- β-Si3N4, silicon vacancy adjacent to an interstitial hydrogen atom, total magnetic moment 0 μB for q = +1 and 1 μB for q = 0, metastable configuration at q = 0: HISS (remark: the same atoms are lower as another defect; other motions may carry the capture; such barriers missed their lab check, and real ones can be far lower) Marcus activation energy for electron capture by the defect in charge state +1 1.64 eV
- Si2N2O (Cmc21), substitutional boron impurity at the silicon site, μ_tot(q = 0) = 1 μB, μ_tot(q = -1) = 0 μB: HSE06 hybrid DFT (remark: such barriers missed their lab check, and real ones can be far lower) Marcus activation energy for hole capture by the defect in charge state -1 0.01 eV
- InGaZnO4 (P2/m), Hf on In's site next to a vacancy of Ga, with its cations ordered, on the In site with 6 O neighbours at a mean 2.19 Å, net spin 1 μB at charge +1 and 2 μB at charge 0, in a metastable form at charge +1: DD-r²SCAN (remark: may be a broken-symmetry spin state; one charge is never the lowest (negative U); the carrier changes its orbital on the way; such barriers missed their lab check, and real ones can be far lower) Marcus activation energy for hole capture by the defect in charge state 0 0.00 eV
- HfZrO4 (Pc), substitutional scandium impurity at the hafnium site adjacent to the oxygen vacancy, O site, CN = 2 Hf + 1 Zr, ⟨d⟩ = 2.11 Å, M = 0 μB (q = +1) and 1 μB (q = 0): DD-r²SCAN (remark: the host also self-traps holes; such barriers missed their lab check, and real ones can be far lower) Marcus activation energy for hole capture by the defect in charge state 0 2.34 eV
- zinc-blende SiGe (F-43m), P on Si's site next to a vacancy of Si, an ordered alloy, net spin 1 μB at charge 0 and 2 μB at charge -1: DD-r²SCAN (remark: the spin is unsure; the same atoms are lower as another defect; such barriers missed their lab check, and real ones can be far lower) Marcus activation energy for hole capture by the defect in charge state -1 0.27 eV
- beta-Ga2O3 (C2/m), substitutional hafnium impurity at the gallium site adjacent to the gallium vacancy, at Ga sites with 4 O neighbors (average 1.84 Å) and 4 O neighbors (average 1.84 Å), spin moment 2 μB in the +2 charge state and 1 μB in the +1 charge state: HSE06 hybrid DFT (remark: one charge is never the lowest (negative U); the pair isn't bound at some charges; the carrier changes its orbital on the way; one vibration describes it poorly; the host also self-traps holes; such barriers missed their lab check, and real ones can be far lower) Marcus activation energy for hole capture by the defect in charge state +1 0.07 eV
- 4H-SiC (P63mc), substitutional phosphorus impurity at the carbon site adjacent to the carbon vacancy, C(k) and C(k) sites, total magnetization 0 μ_B (q = +3) and 1 μ_B (q = +2): r2SCAN meta-GGA (remark: the pair isn't bound at some charges; such barriers missed their lab check, and real ones can be far lower) Marcus activation energy for electron capture by the defect in charge state +3 1.27 eV, classical hole trapping barrier from configuration-coordinate potential energy curves, defect charge +2 before capture 0.00 eV, Marcus activation energy for hole capture by the defect in charge state +2 0.00 eV
- bixbyite In2O3 (Ia-3), substitutional molybdenum impurity at the indium site adjacent to the indium vacancy, at In sites with 6 O neighbors (average 2.18 Å) and 6 O neighbors (average 2.19 Å), spin moment 1 μB in the +1 charge state and 0 μB in the 0 charge state: DD-r²SCAN (remark: one charge is never the lowest (negative U); the host also self-traps holes; such barriers missed their lab check, and real ones can be far lower) Marcus activation energy for hole capture by the defect in charge state 0 0.04 eV
- rutile (TiO2), substitutional iridium impurity at the titanium site, μ_tot(q = +3) = 2 μB, μ_tot(q = +2) = 3 μB: r2SCAN meta-GGA (remark: the spin is unsure; the carrier changes its orbital on the way; depends on the cell's size; from an extrapolated curve; such barriers missed their lab check, and real ones can be far lower) Marcus activation energy for electron capture by the defect in charge state +3 1.27 eV
- tungstenite (WS2) (P63/mmc), substitutional nitrogen impurity at the sulfur site, μ_tot(q = 0) = 1 μB, μ_tot(q = -1) = 0 μB: r2SCAN meta-GGA (remark: depends on the cell's size; such barriers missed their lab check, and real ones can be far lower) Marcus activation energy for hole capture by the defect in charge state -1 0.18 eV